Task: estimate the HSE06 hybrid DFT result for the aluminum-silicon pair (Al<sub>Zr</sub>–Si<sub>Zr</sub>) in baddeleyite (zirconium dioxide) (charge 0, spin 1/2, about C1 symmetry, nucleus: Zr with 7 O at 2.07 to 2.22 Å, 2.22 Å from the atom with the most spin) (remark: a lower, rearranged state exists; the isotropic part lacks core polarization).
Answer: ⁹¹Zr dipolar hyperfine term T (A∥ = a<sub>iso</sub> + 2T) 0.71 MHz